Ge3SiO8 in Cmmm, +3% biaxial strain in the (001) plane by rigid-ion Morse (force field) → volume per atom 9.5 Å^3/atom